DFT results

CrCo3 (space group Pmmn) by r2SCAN meta-GGA → absorption cross section per particle volume (C_abs/V) for a small sphere immersed in water, 400 to 700 nm 9.5 μm²/μm³, absorption cross section per particle volume (C_abs/V) for a small sphere immersed in water, 700 to 1350 nm 2.8 μm²/μm³
YPt2O4 (space group I41/a) by r2SCAN meta-GGA → electronic density of states at the Fermi level N(EF) 0.28 per eV per atom
CaHfAu2 (space group P4/mmm) by r2SCAN meta-GGA (remark: metallic, and in good metals electrons carry most of the heat) → bulk modulus divided by modulus of rigidity 2.71, longitudinal sound velocity vL 3.42 km/s, S-wave velocity VS 1.70 km/s, vm 1.91 km/s, T_Debye 204 K, lower limit of lattice thermal conductivity 0.49 W/(m·K)
La3Zn4Ga4 (space group Immm) by r2SCAN meta-GGA → reflectivity for light of wavelength 450 nm 49 %, reflectivity for light of wavelength 550 nm 51 %, reflectivity for light of wavelength 633 nm 50 %, reflectivity for light of wavelength 650 nm 50 %
SrNiPdZn (space group R3m) by r2SCAN meta-GGA → bulk modulus 61 GPa
quaternary Heusler VFeCoAl (space group F-43m) by r2SCAN meta-GGA → ΔHf -0.34 eV atom⁻¹
Sc2IrIn (space group P4/mmm) by r2SCAN meta-GGA → Sc 3d partial density of states at the Fermi level per eV per Sc atom 0.65, Ir 5d partial density of states at the Fermi level per eV per Ir atom 0.21, In 5s partial density of states at the Fermi level per eV per In atom 0.039, In 5p partial density of states at the Fermi level per eV per In atom 0.28
TiCoAs (space group Pnma) by r2SCAN meta-GGA → absorption cross section per particle volume (C_abs/V) for a small sphere immersed in water, 400 to 700 nm 14 μm²/μm³, absorption cross section per particle volume (C_abs/V) for a small sphere immersed in water, 700 to 1350 nm 3.9 μm²/μm³